Simulation summary

crystal  symmetry  theory  calculated E$_g$ [eV]
ZrCoNi$_6$  P4/mmm, No. 123  HSE  0.00